{"formula": "Hf2CN", "sg": "#160", "case": "neutral vacant hafnium site (VHf) (next to 3 C and 1 N), relative to the pure elements, supercell of 28 atoms", "xc": "DFT (PBEsol)", "formation energy [eV]": 5.83}
{"formula": "Mg3Cd4S6Se", "sg": "Cm", "case": "In substituting for Cd (site 1 of 4), 1 in 8", "xc": "DFT-LDA", "remark": "doubtful: it includes the strain energy of another functional's geometry", "substitution energy E_sub [eV]": 0.92}